Simulation summary

BaSnS3 [Pnma], (010) surface, 5.9 Å film / hybrid DFT (HSE06) / calculated smallest direct gap 2.879 eV